When the reaction Pt(MeCp)(CH3)3(g) + 9 H2O(g) → Pt(s) + 9 CO(g) + 17 H2(g) is calculated with rev-vdW-DF2 (remark: this method missed its lab check, putting depositions too far uphill), the ΔE_elec of reaction is 14.98 eV, the Gibbs reaction energy at 200 °C, all gases at 1 bar each is 1.78 eV, the Gibbs reaction energy at 300 °C, all gases at 1 bar each is -0.24 eV and the Gibbs reaction energy at 400 °C, all gases at 1 bar each is -2.29 eV. We ran DD-PBE0 on HSE06 geometries on Ru on Zn's site in wurtzite ZnO [P63mc] (charge 0, spin 2, about Cs symmetry, nucleus: Ru with 4 O at 2.08 to 2.21 Å, part of the defect and with the most spin) and found that its N↑ − N↓ in the atom's Voronoi cell is 3.256 electrons. When Mo on C's site in C [Fd-3m] (charge 0, spin 1, about Td symmetry, nucleus: C with 4 C at 1.50 to 1.56 Å, 2.59 Å from the atom with the most spin, mean of 12 alike) is calculated with r2SCAN on HSE06 geometries, the N↑ − N↓ in the atom's Voronoi cell is 0.026 electrons. When Bi on Al's site in GaAlSb2 [P-4m2] (an ordered alloy) is calculated with HSE, the no-phonon line energy for hole trapping by the defect in charge state 0 is 0.59 eV, the structural relaxation energy after a defect of charge 0 captures a hole is 0.08 eV, the luminescence band maximum for radiative capture of a hole by the defect with charge 0 is 0.51 eV and the spectral width of the emission at T = 300 K (h⁺ capture, initial q = 0) is 0.15 eV. When the reaction O-SiF3* + H2O → O-SiF2(OH)* + HF (co-reactant's ligand exchange; following O-H* + SiF4 → O-SiF3* + HF; the grafted Si is bonded to one O of the surface) on α-cristobalite SiO₂(101) slab with 4.9 single Si–OH groups per square nanometer of surface (1.63 nm² cell) is calculated with r2SCAN+rVV10, the saddle-point distance R(Si···O) of the bond formed in the reaction is 1.68 angstrom, the saddle-point distance R(H···O) of the bond formed in the reaction is 1.11 angstrom, the saddle-point distance R(H···F) of the bond formed in the reaction is 1.24 angstrom, the transition-state O-H bond length, shorter of the two bonds broken is 1.13 angstrom, the transition-state O-H bond length, longer of the two bonds broken is 1.32 angstrom and the TS bond length of the scissile Si-F bond is 2.00 angstrom. We ran HSE on F on C's site next to Si on C's site in 4H-SiC [P63mc] (4H polytype, charge 0, spin 1/2, on the quasi-cubic site of C and the quasi-cubic site of C, about C1 symmetry, nucleus: Si with 4 Si at 2.17 to 2.21 Å, part of the defect, 3.51 Å from the atom with the most spin) and found that its N↑ − N↓ in the atom's Voronoi cell is 0.015 electrons, its s-orbital spin population in the atom's PAW sphere is 0.001 electrons and its integrated p spin density inside the atomic PAW sphere is 0.006 electrons. We ran HSE06//r2SCAN+rVV10 on Ge(110) terminated with 1 ML H (one per top Ge atom) and loaded with 4.4 HCl/nm² (1.36 nm² cell) (remark: a rebuilt layer, which a real surface needn't reach; r2SCAN+rVV10 missed its lab check on level shifts) and found that its valence band edge of the top half of the slab, referenced to the vacuum level is -5.68 eV and its lowest empty level of the top half of the slab, measured from vacuum is -4.05 eV. We ran LDA on r2SCAN+rVV10 geometries on a Pca2_1 HfO₂ (111) slab in vacuum (6 cation layers) (polar axis c, with 1 × (OH⁻ added on the positive face and H⁺ added on the negative face), doped with 2 Y for Hf and 1 O vacancy per 45 Å² cell, dopants in the outermost cation layer at the polarization's positive face) (remark: not checked against measurements; includes a lasting rearrangement of the host) and found that its energy to dissolve bixbyite Y₂O₃ in the host and precipitate monoclinic HfO₂ is -0.937 eV per Y. We ran TASK on an O vacancy with added S near the interface of amorphous Al2O3 on amorphous InGaZnO4 (5.1 Å into the amorphous Al2O3 from interface 1) (remark: one site in one model; a metastable level in HSE06; the passivant doesn't stay bonded at the defect; the defect moves or rebonds away from this site; an unsure charge correction; the same calculation in HSE06 missed its lab check) and found that its trap energy E_T − E_V for the +6/+5 transition, with respect to the a-InGaZnO₄ valence band is 1.36 eV. When N on O's site in ZnInGaO4 [R3m] (ordered model, (3 Ga + 1 Zn)-coordinated O site, neutral, 1 unpaired electron) is calculated with PBEsol (partly with r2SCAN force constants) + T-matrix (remark: not checked against measurements; leaves out scattering by the defect's spin or reorientation; the real, disordered material conducts heat much less well), the lowest phonon scattering resonance frequency (sharp or broad) from phase-shift analysis is 2.9 THz. We ran LAK on r2SCAN geometries on a Ga atom (bonded to 4 O; 3.61 Å from the defect) at an O vacancy with one H 3.8 Å away (charge -1; as H on metal; the missing O was bonded to 2 Ga and 1 Zn; the metals nearest to the vacant site are Zn at 1.7 Å, Ga at 1.8 Å, Zn at 2.1 Å, Zn at 2.4 Å and Zn at 2.8 Å) in amorphous Ga-Zn-O with Ga:Zn = 1:2 (remark: such values missed their lab check; a learned potential made the glass; metals trap two of the electrons, and in HSE06 such forms are almost never as stable as charge +1) and found that its ⁷¹Ga quadrupole coupling constant (C_Q) is -11.4 MHz. When an In atom (bonded to 7 O; to 6 O without the defect; 3.49 Å from the defect) at interstitial H (charge -1; as a hydroxyl; nearest metals In at 2.6 Å, In at 2.6 Å, In at 2.6 Å, Ga at 2.8 Å and In at 2.9 Å) in amorphous In-Ga-O with In:Ga = 2:1 is calculated with HSE06 on r2SCAN geometries (remark: such values missed their lab check, which had only other elements; a learned potential made the glass; it may ionize in a larger cell; metals trap two of the electrons, and in HSE06 such forms are almost never as stable as charge +1), the quadrupole coupling constant C_Q of ¹¹⁵In is -259 MHz.